ZrW4Mo5(110) slab (space group P4/mmm, tetragonal), 4.5 Å film
functional: DFT (PBEsol)
surface energy γ: 3.00 J/m²

Ni5Cu (space group P-6m2), (11-20) surface, 4.9 Å film
functional: EAM (force field)
surface energy γ: 3.27 J/m²

K4OBr2(100) slab (space group I4/mmm, tetragonal), 7.7 Å film
functional: PBEsol+D3
remark: doubtful: it includes the strain energy of another functional's geometry
surface energy γ: 0.37 J/m²

MgAg2SiS4(100) slab (space group I-42m, tetragonal), 8.2 Å film
functional: HSE06 hybrid DFT
surface energy γ: 0.86 J/m²